Simulation summary

Task: estimate the DD-PBE0 result for an interstitial O$_2$ molecule in a-GaZnO with Ga:Zn = 5:1 (at a void-edge site hosting molecular O$_2$ (S = 1) at q = 0, neither O coordinated to a metal) (remark: a learned potential made the glass; not checked against measurements, and a related check on crystals missed; one site in one model).
Answer: (2−/0) charge transition level below the CBM 1.73 eV, (1−/0) charge transition level below the CBM 2.06 eV and (2−/1−) charge transition level below the CBM 1.40 eV

Task: estimate the HISS result for two H trapped at one O vacancy in amorphous Ga–Zn–O with an Ga:Zn cation ratio of 1:5 (averaged across sites) (remark: a learned potential made the glass; not checked against measurements).
Answer: (0/2+) charge transition level below the CBM 0.40 eV and E$_C$ − ε(+2/0) after any downhill hop in each charge state 0.41 eV

Q: What does HSE06 hybrid DFT give for Cr$_\text{i}$ in trigonal Te (remark: an unsure finite-size correction; a lower state may be missing; spin-orbit coupling matters here, and is left out; less sure for a partly filled d or f shell; this method missed its lab check)?
A: The donor ionization energy (0/1+) is 0.01 eV.

Task: estimate the DD-RSH-CAM result for interstitial N in alpha-GeSe (Pnma) (remark: a charge may not be stable; a lower state may be missing; this method missed its lab check).
Answer: (3−/1−) charge transition level below the CBM 0.09 eV